First-principles data

gas-phase reaction CH2CHNH2 → CH2CHNH + H | a collision-limit estimate on CCSD(T)//PBE0-D3(BJ) with Lindemann falloff (remark: not checked against measurements) | upper bound on the rate constant as log10(k/s⁻¹), 300 °C, 100 Pa N₂: -17.3